Computed values

Na2S2O7(100) (space group P-1), O termination above NaO, from the bulk band edges by HSE06 hybrid DFT → E_vac − E_VBM 8.4 eV
ordered Mg0.5Zn0.5O(10-17) (space group R-3m), half a layer of Zn termination above O, from the bulk band edges by HSE06 hybrid DFT → E_vac − E_VBM 6.0 eV